| compound | space group | system | theory | remark | result |
|---|---|---|---|---|---|
| As1 Ca4 Sn1 | I4mm | - | r2SCAN+rVV10 | - | density of states within about 0.2 eV of the Fermi level 0.900 states/eV per atom |
| Cu2NiAl | F-43m | at 10 GPa | DFT (PBE) | - | density of states within about 0.2 eV of the Fermi level 0.386 states/eV per atom; mean Fermi velocity 8.354 10⁵ m/s |
| ordered Zr$_{0.5}$Ti$_{0.5}$N | R-3m | under biaxial strain of +1.6% in the (0001) plane | revPBE | - | density of states within about 0.2 eV of the Fermi level 0.399 states/eV per atom |
| C1 Cr1 N1 Ti1 | R3m | under biaxial strain of +2% in the (0001) plane | DFT (PBEsol) | not the ground state | density of states within about 0.2 eV of the Fermi level 0.653 states/eV per atom; mean Fermi velocity 2.759 10⁵ m/s; spin polarisation near the Fermi level 42.93 %; largest spin moment on one atom 1.886 μB; energy relative to the unstrained cell 9.316 meV/atom; mean in-plane stress, positive in tension 9.183 GPa |
| Cd1 Ga2 Sb2 | Cmmm | - | PBE+D3(BJ) | - | density of states within about 0.2 eV of the Fermi level 0.503 states/eV per atom |
| ordered PtGe$_{0.25}$Si$_{0.75}$ | Pm | (010)-plane biaxial strain: +1%, cell clamped out of plane | PBE+rVV10L | - | density of states within about 0.2 eV of the Fermi level 0.240 states/eV per atom |
| PbIrPAs | P3m1 | - | DFT-LDA | - | density of states within about 0.2 eV of the Fermi level 0.415 states/eV per atom; mean Fermi velocity 6.567 10⁵ m/s |
| C2 Ge1 Mn6 Sn1 | P4/mmm | - | DFT (PBE) | doubtful: the average over energy may be far from the value at the Fermi level itself, and can even change the other way | density of states within about 0.2 eV of the Fermi level 0.777 states/eV per atom; spin polarisation near the Fermi level -38.62 % |